La3SbO4Cl in R3m, rhombohedral
functional: the learned potential PET-MAD, at its own relaxed structure and not DFT's
equilibrium volume predicted by a machine-learned interatomic potential: 20.99 Å³/atom
E_f (MLIP energies, MLIP-relaxed geometries): -3.171 eV per atom
MLIP energy above competing phases (MLIP-relaxed structures): 52 meV atom⁻¹